Simulation summary

crystal & symmetry & system & functional & remark & result \\
\hline
δ′-Ti$_2$N & - & - & r2SCAN & - & lowest zone-center optical phonon frequency (negative if imaginary) 217.1 1/cm \\
Rb$_2$NbSeCl$_5$ & I4mm & at 6 gigapascals & r2SCAN+D3(BJ) & - & cell volume per atom 23.5 Å3/atom \\
ZrSn2Se6 & R-3 & on the lattice of TiSn2Se6 & HSE06+D3(BJ) & without LO-TO splitting & maximum zone-center phonon frequency (no LO-TO splitting) 274 1/cm \\
HgAsOSe & C2 & - & PBEsol & - & E$_{form}$ -0.46 eV/atom \\
CsC2 & I4/mmm & - & PBEsol & - & DOS within ~0.2 eV of E$_F$ 0.540 states/eV per atom; mean Fermi speed 4.285 10⁵ m/s; free-carrier plasma energy averaged over all directions 3.205 eV; bare in-plane plasma frequency ω$_p$,ab 0.460 eV; bare c-axis plasma frequency ω$_p$,c 5.514 eV; orientation-averaged ρλ product 22.36 10⁻¹⁶ Ω m² \\
YIrH$_6$ & R$\bar{3}$m & - & PBEsol & - & Θ$_D$ (elastic) 436.7 K \\
ordered TiPtSi$_{0.5}$Ge$_{0.5}$ & P$\bar{4}$m2 & - & PET-OMAD-S (machine-learned potential) & - & incompressibility 164 GPa \\
Ti$_6$InGe & P$\bar{6}$m2 & - & SCAN+rVV10 & - & theoretical E$_g$ 0.00 eV \\
CaZnAgSi2 & I-4m2 & - & PET-OMAD-S (machine-learned potential) & - & E$_{form}$ -0.36 eV/atom \\
Y3C2 & R-3m & - & r2SCAN+rVV10 & - & cell volume per atom 21.2 Å3/atom \\
CaCdAl8O14 & C2 & -0.75% uniaxial strain along [010] & r2SCAN & - & longest O–neighbour distance in the first coordination sphere 1.801 angstrom \\
Nb$_2$MoPt & Immm & - & AM05 & - & theoretical E$_g$ 0.00 eV \\
Mn$_2$CoZn & P4mm & -0.75% (100) biaxial strain & rev-vdW-DF2 & - & DOS within ~0.2 eV of E$_F$ 1.022 states/eV per atom; mean Fermi speed 1.647 10⁵ m/s; spin polarization around the Fermi energy 16.69 %; maximum local spin moment 3.210 Bohr magnetons \\
Ni$_5$AuPd$_2$ & Cmmm & - & r2SCAN & - & E$_{form}$ 0.07 eV/atom \\
Mg2CdHgS2Se2 & Pmm2 & +3% biaxial strain in the (010) plane & PET-MAD-S 1.6 (machine-learned potential) & - & total energy per atom referenced to zero strain 12.30 meV atom⁻¹; mean in-plane stress σ$_∥$ (positive = tensile) 2.559 GPa \\
CoPdNi$_2$ & R3m & -1.2% (0001) biaxial strain & r2SCAN & - & DOS within ~0.2 eV of E$_F$ 1.000 states/eV per atom; mean Fermi speed 3.474 10⁵ m/s; spin polarization around the Fermi energy -68.69 %; maximum local spin moment 2.057 Bohr magnetons; total energy per atom referenced to zero strain 4.560 meV atom⁻¹; mean in-plane stress σ$_∥$ (positive = tensile) -5.430 GPa \\
SrCuBi & P6$_3$/mmc & - & mTASK & - & theoretical E$_g$ 0.32 eV \\
TaVN2 & Pmm2 & - & PBEsol+DMFT & - & largest local d moment surviving at long times in the paramagnet 0.064 Bohr magnetons; instantaneous d-shell moment (maximum over sites) 1.670 Bohr magnetons; effective mass enhancement 1.190 \\
Cu$_2$ZnI$_4$ & I$\bar{4}$2m & - & HSE06 & - & E$_{form}$ -0.61 eV/atom \\
CsRbLiGaH$_6$ & P3m1 & - & PBEsol & - & reciprocal of the direction-averaged inverse hole effective mass 0.756 mₑ; G$_{Hill}$ 14.38 GPa; Young's modulus (Voigt–Reuss–Hill average) 34.93 GPa; single-crystal elastic constant C11 41.60 GPa; single-crystal elastic constant C12 14.09 GPa \\
LuZrTi$_2$P$_2$ & I4mm & +0.75% (001) biaxial strain & r2SCAN & - & a-axis length 3.774 angstrom; c-axis lattice parameter 14.55 angstrom; calculated density 6.795 g/cm^3; mean nearest-neighbour distance 2.678 angstrom; minimum first-shell distance around Ti 2.625 angstrom; longest Ti–neighbour distance in the first coordination sphere 2.668 angstrom \\
MgZr$_2$Rh & P4mm & at 6 gigapascals & HISS & - & DOS within ~0.2 eV of E$_F$ 0.359 states/eV per atom; mean Fermi speed 5.024 10⁵ m/s \\
ordered Sn$_{0.25}$Ge$_{0.5}$Si$_{0.25}$Se$_2$ & P$\bar{4}$ & - & HSE06 & - & E$_{form}$ -0.37 eV/atom \\
RuPSe & P2$_1$/c & - & PBE0 & - & theoretical E$_g$ 1.46 eV \\
YSi$_2$NbO$_8$ & I$\bar{4}$m2 & constrained to the LaSi$_2$NbO$_8$ lattice & TM & - & theoretical minimum direct band gap 2.459 eV \\
Na$_2$ZnSnSe$_4$ & I$\bar{4}$2m & - & r2SCAN & - & E$_{form}$ -0.86 eV/atom \\
RbAlTe2 & I4/mcm & - & r2SCAN & - & lowest zone-center optical phonon frequency (negative if imaginary) 52.89 1/cm; average lattice thermal conductivity at room temperature 1.700 W/m-K; lattice thermal conductivity perpendicular to the c axis at room temperature 0.788 W/m-K; phonon thermal conductivity along the c-axis at room temperature 3.525 W/m-K; isotopically pure lattice thermal conductivity κ$_{pure}$ at room temperature, averaged over x, y and z 1.720 W/m-K \\
ordered Ga$_{0.25}$Al$_{0.75}$Sb$_{0.25}$As$_{0.75}$ & R3m & [1$\bar{1}$00] axis strained uniaxially by -2.4% & PET-OMAD-S (machine-learned potential) & without LO-TO splitting & maximum zone-center phonon frequency (no LO-TO splitting) 361 1/cm \\
ordered Na$_{0.75}$Li$_{1.25}$Te & P$\bar{4}$3m & - & PET-OMat-S (machine-learned potential) & - & isotropic aggregate V$_S$ 1.800 km/s; Θ$_D$ (elastic) 199.8 K \\
ordered Mg$_{0.4}$Zn$_{0.6}$Te & I$\bar{4}$m2 & - & LDA & - & E$_{form}$ -0.46 eV/atom \\
Ga$_5$AlP$_2$As$_4$ & R3 & ε = +3.6% along [1$\bar{1}$00], all other strain components zero & PBEsol & without LO-TO splitting & maximum zone-center phonon frequency (no LO-TO splitting) 392 1/cm \\
zincblende BP & - & [110]–[001] shear strain: +1.5% & AM05 & - & lowest zone-center optical phonon frequency (negative if imaginary) 822.0 1/cm \\